crystal & system & method & remark & ¹⁷O C_Q [MHz] \\
\hline
low-density a-InGaZnO₄ (ρ = 5.24 g/cm³) & O atom (bonded to 1 In, 2 Ga and 1 Zn; 3.30 Å from the defect) at an O vacancy (charge +2; the missing O was bonded to 2 In and 2 Zn; nearest metals In at 2.4 Å, Zn at 2.4 Å, Zn at 2.5 Å, In at 2.7 Å and Ga at 3.4 Å) & HSE06 on r2SCAN geometries & such values missed their lab check; a learned potential made the glass & 3.10 \\